First-principles data

Zr2GaSb in No. 11
functional: r²SCAN
interband ε2 (0.5 eV): 57
interband ε2 (0.75 eV): 44
interband ε2 (1 eV): 32
interband ε2 (1.25 eV): 24
interband ε2 (1.5 eV): 23
interband ε2 (2 eV): 19

Au2ZnSb in No. 166
functional: r²SCAN
mean Bader basin volume (Au): 22.7 Å³
mean Bader basin volume (Zn): 12.7 Å³
mean Bader basin volume (Sb): 22.5 Å³

RaSrPb2O6 in No. 26
functional: r²SCAN
hole mass (along a): 1.8 m_e
hole mass (along c): 1.9 m_e
hole mass (along b): 2.4 m_e

Ba3Pd4Al4 in No. 71
functional: r²SCAN
mean Bader basin volume (Ba): 24.4 Å³
mean Bader basin volume (Pd): 29.1 Å³
mean Bader basin volume (Al): 15.1 Å³

NaAmO2 in No. 141
functional: r²SCAN
quadrupole coupling size (O): 0.331 MHz
highest NQR line (O): 0.096 MHz

K4Sr2TiP4 in Cc
functional: r2SCAN+rVV10
field gradient Vzz (Ti): -1.03 ×10²¹ V/m²
field gradient's asymmetry (Ti): 0.21
quadrupole coupling size (Ti): 6.13 MHz
highest NQR line (Ti): 1.31 MHz

NaAm2S3 in Immm
functional: r²SCAN
calculated band gap with spin-orbit coupling: 0.00 eV

Sc6GaAl in No. 123
functional: r²SCAN
mean Bader basin volume (Sc): 15.8 Å³
mean Bader basin volume (Ga): 35.0 Å³
mean Bader basin volume (Al): 36.5 Å³

Pb8Y6OF32 in No. 148
functional: r²SCAN
calculated least direct gap with spin-orbit coupling: 4.17 eV

Au2SiBi in No. 166
functional: r²SCAN
elastic constant (C11): 139 GPa
elastic constant (C12): 77.0 GPa
elastic constant (C13): 93.2 GPa
elastic constant (C33): 105 GPa
elastic constant (C44): 42.2 GPa
elastic constant (C14): 29.5 GPa

Zn3Ga3Al in No. 148
functional: r²SCAN
colour CIELAB (L*): 96
colour CIELAB (a*): 0.00
colour CIELAB (b*): -1
colour CIELAB (C*): 1

Na5LiO2Se in P4/mmm
functional: r²SCAN
electron effective mass: 0.41 electron masses